Calculated properties

Calculations on Zn on Si's site next to interstitial Cu in diamond cubic Si (Fd-3m) (charge +1, spin 1, about C3v symmetry, nucleus: Cu with 1 Zn at 2.34 Å and 6 Si at 2.55 to 2.58 Å, part of the defect, 2.58 Å from the atom with the most spin) with HSE (remark: transition-metal guests' couplings missed their lab check; the ground state is unsure; probably depends on the cell's size; the orbital term is left out, and may be large) yield an axial ⁶³Cu hyperfine coupling b (A∥ = a + 2b) of 3.84 MHz.
Calculations on the Ga–F bond in gas-phase GaF with PBE0-D3(BJ)//ωB97X-D3(BJ) (remark: not checked against measurements) yield a bond dissociation energy at 0 K of 5.83 eV.
With B3LYP-D4/C-PCM, we obtain for Sc(OH)F(H2O)–OSc(OH)2(H2O) in aqueous solution (before any attack on the bond shown by the dash, its lowest tautomer has a proton moved) a Sc-O distance (bond to the leaving group) of 2.064 Å.
With HSE, we obtain for a Si dangling bond (backed by two Si and one O) with added OH near the interface of Al2O3 on Si(001) (0.6 Å into the silicon from its lower (001) interface with Al2O3 (interface 2)) (remark: one site in one model; the passivant also bonds to other atoms) a net spin moment (charge state 0) of 0.00 μB.
Calculations on the Cu_W defect in 2H-tungsten disulfide (P6_3/mmc) with DD-RSH-CAM (remark: less sure for a partly filled d or f shell; a lower state may be missing; this method missed its lab check) yield a transition level above valence band (-1/-2) of 1.10 eV and a transition level below conduction band (-1/-2) of 0.52 eV.
Calculations on zb-AlN:Mg,Hf with Mg on 8.33% and Hf on 8.33% of cation sites (fully relaxed, single Al40Mg4Hf4N48 SQS) with HSE06 on r²SCAN+rVV10 geometries (remark: this method missed its lab check) yield a theoretical band gap (counting any defect levels) of 3.33 eV.
With RPBE ΔSCF on r²SCAN+rVV10 geometries, we obtain for an F atom (bonded to Si, and to Mo of the surface; one of 3 alike) of intact adsorbed SiF4 on pristine Mo(110) (adsorption density 0.89 nm⁻²) (remark: not checked against measurements; at best metastable, as a reacted form is lower) a core-level F 1s binding-energy shift (relative to F bonded to Si in gaseous SiF4, after adding the adsorbate-free surface's work function) of -4.79 eV.
With PBE0-D3(BJ) on r²SCAN+rVV10 geometries, we obtain for the reaction Si-F + HCl → Si-Cl + HF of one molecule with one Si-F bond in fluorinated silicate glass (SiOF) containing 7 at.% F (Si36F8O68 cell) (at one 1.58 Å bond selected for a low transition-state energy, attacked Si coordinated by F (1.58 Å) and three O (1.60, 1.61 and 1.61 Å), leaving F by 1 Si) (remark: barely checked against measurements; the glass is a bond-switching model; probably about 0.2 eV too low, to judge by coupled cluster on molecules) a transition-state energy (relative to the free gas and the empty glass) of 1.51 eV and an activation barrier (from the molecule's lowest state beside the bond) of 1.70 eV.
With B3LYP-D4/C-PCM with no outer waters, we obtain for aqueous [VO(OH)2(H2O)2] (trigonal bipyramidal, doublet) a O-H bond length of the most positive H of 0.972 Å, a zero-point energy of 208.7 kJ/mol and a coordination number of V of 5.
Calculations on Ga substituting for Si at the (110) stacking fault in tungsten disilicide (I4/mmm) (displacement vector 1/4[1-11]) with r²SCAN yield a Bader charge of Ga (on the site nearest the fault plane) of 0.16 e, a distance from Ga to its nearest atom (on the site nearest the fault plane) of 2.58 Å, a Bader charge of Ga (far from the fault) of 0.16 e, a distance from Ga to its nearest atom (far from the fault) of 2.58 Å and a relaxation volume (far from the fault) of 2.5 Å³.
With PBE0-D3(BJ), we obtain for the gas-phase reaction AsMe2F → AsMe2 + F a bond dissociation enthalpy at 298 K of 441.0 kJ/mol and a reaction entropy at 298 K and 1 bar of 136 J/(mol K).
With HSE, we obtain for N occupying the oxygen site in amorphous 2:2:1 In-Ga-Zn oxide (at an O site with original In–O bond lengths of 2.04, 2.06 and 2.07 Å, EF at the CBM, referenced to ½N2 and ½O2) (remark: a learned potential made the glass; not checked against measurements, and a related check on crystals missed; one site in one model) a formation energy (charge +1) of 5.90 eV and a formation energy (charge -1) of 3.75 eV.